DFT results

When ceria (CeO2) (Fm-3m) ((111)-plane biaxial strain: +2%, cell clamped out of plane) is calculated with PBEsol (remark: doubtful), the electron effective mass m* is 3.45 mₑ.

When ordered In0.5Al0.5YN2 (P3m1) is calculated with PBEsol, the electron effective mass m* is 0.17 mₑ.

When ordered InGa0.5Al0.5S3 (P-6m2) (at 3 GPa) is calculated with PBE, the electron effective mass m* is 0.13 mₑ.

We ran LAK on ordered Hg0.2Zn0.8Te (I-4) and found that its electron effective mass m* is 0.10 mₑ.

When La1 Lu1 Mg1 O4 (I4mm) (at 12 GPa) is calculated with PBEsol, the electron effective mass m* is 0.51 mₑ.

When BaPbSn2O6 (P4/mmm) (+2.4% shear strain between [100] and [001]) is calculated with PBEsol, the electron effective mass m* is 0.22 mₑ.

We ran PBEsol on Al2 Ga1 O6 Sc1 (R3) and found that its electron effective mass m* is 0.45 mₑ.

When Na6SnWO8 (P2) is calculated with AM05 (remark: doubtful), the electron effective mass m* is 1.54 mₑ.

We ran PBEsol on NaBiZr2O6 (P4/mmm) and found that its electron effective mass m* is 0.41 mₑ.

When ordered Sc0.75In0.25N (C2/m) ((001) biaxial strain, ε = +2.25%) is calculated with PBEsol, the electron effective mass m* is 0.56 mₑ.

When ordered Zr0.25Ti0.75O2 (C222) is calculated with r²SCAN, the electron effective mass m* is 0.74 mₑ.

We ran PBE+D4 on ordered AlP0.5As0.5 (Cm) (remark: doubtful) and found that its electron effective mass m* is 0.32 mₑ.

We ran PBE on Ga1 O3 Sc1 (I4/mcm) and found that its electron effective mass m* is 1.65 mₑ.

We ran PBE on K4OI2 (I4/mmm) (remark: doubtful: the differences between the cells may be largely numerical noise or rounding) and found that its electron effective mass m* is 0.35 mₑ.

When ordered Ba0.5Sr0.5ZrO3 (Pmm2) ((001) biaxial strain, ε = +0.75%) is calculated with PBEsol, the electron effective mass m* is 0.52 mₑ.

When O6 Pb1 Sn2 Sr1 (P4/mmm) is calculated with PBE+U, the electron effective mass m* is 0.19 mₑ.